Task: estimate the HSE06 hybrid DFT result for Al2 In3 P3 Sb2 [R3m].
Answer: computed smallest direct gap 0.236 eV

Task: estimate the TASK result for Sr2GaTaO6 (strontium gallium tantalate) [C2/m] (lattice fixed to that of Sr2InTaO6).
Answer: computed smallest direct gap 4.987 eV

Task: estimate the HSE06+D3 result for Cl1 F4 N1 O1 [I4cm] (at 3 gigapascals).
Answer: computed smallest direct gap 3.897 eV

Q: What does r2SCANh give for Al1 B4 N3 P2 [R3m]?
A: The computed smallest direct gap is 2.135 eV.